1. hydroxylated monoclinic HfO2(-111), with 2.3 terminal OH and 2.3 bridging OH per nm², N atom (bonded to 2 C and Zr; one of 2 alike) of intact adsorbed Zr(NMe2)4, coverage 0.76 per nm²: r2SCAN+rVV10 (remark: at best metastable, as a reacted form is lower) smallest bond length d(N–C) 1.44 Å, d_max(N–C) 1.45 Å, interatomic distance between bonded N and Zr atoms 2.07 Å, vertical distance above the highest heavy atom of the adsorbate-free surface 3.1 Å
2. non-crystalline SiO2 carrying 4.1 OH per nm² of surface, N atom (in C6H16NSi; bonded to 2 C and Si; accepting an H bond from O) of reacted SiH3(NiPr2) (split into C6H16NSi (on O) and H (on Si)), coverage = 0.69/nm2: r2SCAN+rVV10 (remark: one small patch, and a learned potential made the glass; the surface is metastable, as it has a lower form; other products may be lower) smallest bond length d(N–C) 1.49 Å, d_max(N–C) 1.50 Å, interatomic distance between bonded N and Si atoms 1.74 Å, H-bond distance as acceptor, measured to the H on the donor O 1.76 Å, vertical distance above the highest heavy atom of the adsorbate-free surface 0.9 Å
3. bare Mo(110), N atom (bonded to 2 C and Ti, and to Mo of the surface; one of 3 alike) of intact adsorbed Ti(NMe2)4, coverage 0.89 per nm²: r2SCAN+rVV10 smallest bond length d(N–C) 1.46 Å, d_max(N–C) 1.47 Å, interatomic distance between bonded N and Ti atoms 2.07 Å, d(N–Mo_surf) 2.25 Å, vertical distance above the highest heavy atom of the adsorbate-free surface 2.4 Å